First-principles data

Nd2O2S [P-3m1], on the lattice of Nd2O2Se by DFT-PBEsol => average nearest-neighbor distance ⟨dNN⟩ 2.476 Å, S-site bond length averaged over the 6 nearest neighbours 2.997 Å
Mg3F2Br4 [I4/mmm], +2.4% biaxial (001) strain at constant perpendicular cell length by DFT-PBEsol => average nearest-neighbor distance ⟨dNN⟩ 2.262 Å, shortest F nearest-neighbour distance 1.892 Å, longest F–neighbour distance in the first coordination sphere 1.892 Å
CaRuO3 [I4/mcm], on the lattice of SrRuO3 by DFT (r2SCAN) => average nearest-neighbor distance ⟨dNN⟩ 2.100 Å, Ca-site bond length averaged over the 12 nearest neighbours 2.798 Å
Fe2Co2N [P4/mmm], -3.6% biaxial (001) strain at constant perpendicular cell length by DFT-PBE => average nearest-neighbor distance ⟨dNN⟩ 1.978 Å, shortest Co nearest-neighbour distance 1.842 Å, longest Co–neighbour distance in the first coordination sphere 2.592 Å
TaNbMo3Mn [R3m], fixed TaNbV3Mn cell by DFT-PBE => average nearest-neighbor distance ⟨dNN⟩ 2.609 Å, Mo-site bond length averaged over the 6 nearest neighbours 2.505 Å
PtCu [I41/amd], fixed NiCu cell by DFT-PBE => average nearest-neighbor distance ⟨dNN⟩ 2.518 Å, Pt-site bond length averaged over the 12 nearest neighbours 2.523 Å
ordered Zr0.25Hf0.75O2 [Cmmm], [001]–[100] shear strain: +1.8% by DFT-PBE => average nearest-neighbor distance ⟨dNN⟩ 2.097 Å, shortest O nearest-neighbour distance 2.087 Å, longest O–neighbour distance in the first coordination sphere 2.124 Å
NaLiNb2O6 [R3], [0001]–[1-100] shear strain: +1.5% by DFT-PBE => average nearest-neighbor distance ⟨dNN⟩ 1.954 Å, shortest O nearest-neighbour distance 1.871 Å, longest O–neighbour distance in the first coordination sphere 1.893 Å
CaSn3O4, two-dimensional (2D) nanosheet by DFT-PBE => average nearest-neighbor distance ⟨dNN⟩ 2.191 Å, vertical distance between the top and bottom atoms 2.221 Å, lattice constant a 4.280 Å, b 7.268 Å, Ca-site bond length averaged over the 4 nearest neighbours 2.240 Å
ordered In1.5Ga0.5O3 [R3], -2.4% biaxial (0001) strain at constant perpendicular cell length by DFT-PBEsol => average nearest-neighbor distance ⟨dNN⟩ 2.009 Å, shortest O nearest-neighbour distance 1.936 Å, longest O–neighbour distance in the first coordination sphere 2.229 Å
TiMn4Al8 [I4/mmm], [110]–[001] shear strain: +2.25% by DFT-PBE => average nearest-neighbor distance ⟨dNN⟩ 2.526 Å, shortest Mn nearest-neighbour distance 2.439 Å, longest Mn–neighbour distance in the first coordination sphere 2.601 Å
Y2Sc3InN6 [Cm], -3.6% biaxial strain in the (001) plane, other dimensions held by DFT-PBE => average nearest-neighbor distance ⟨dNN⟩ 2.229 Å, shortest Sc nearest-neighbour distance 2.205 Å, longest Sc–neighbour distance in the first coordination sphere 2.276 Å
PrCuAl3 [I4mm], +0.75% shear strain between [110] and [001] by DFT-PBEsol => average nearest-neighbor distance ⟨dNN⟩ 2.540 Å, shortest Pr nearest-neighbour distance 3.104 Å, longest Pr–neighbour distance in the first coordination sphere 3.394 Å
Pb2In2Se5 [P-3m1], fixed Pb2Bi2Se5 cell by rev-vdW-DF2 => average nearest-neighbor distance ⟨dNN⟩ 2.926 Å, In-site bond length averaged over the 6 nearest neighbours 2.898 Å
ordered MnSe0.5Te0.5 [R-3m], [11-20]–[1-100] shear strain: +3.6% by DFT-PBEsol => average nearest-neighbor distance ⟨dNN⟩ 2.657 Å, shortest Se nearest-neighbour distance 2.607 Å, longest Se–neighbour distance in the first coordination sphere 2.657 Å
CdMnSe2 [P3m1], fixed CdZnSe2 cell by DFT-PBEsol => average nearest-neighbor distance ⟨dNN⟩ 2.504 Å, Mn-site bond length averaged over the 4 nearest neighbours 2.489 Å